Computed values

[r2SCAN] W diffusion along the coincidence interface of Ru(0001) with Si-terminated 3C-SiC(111), 4:3 lattice match, 30° rotation, strains of 1.4% and 1.4% in SiC (remark: this method missed its lab check; an idealized interface): Em(W_Ru–V_Ru) along [2-1-10] = 2.42 eV, Em(W_Ru–V_Ru) along [01-10] = 2.42 eV
[RPBE] W diffusion along the (10-12)[1-210] symmetric tilt grain boundary in hcp Ru (remark: the same calculation in r2SCAN missed its lab check): Em(W_Ru–V_Ru) along [1-210] = 2.09 eV, Em(W_Ru–V_Ru) along [10-1-1] = 2.39 eV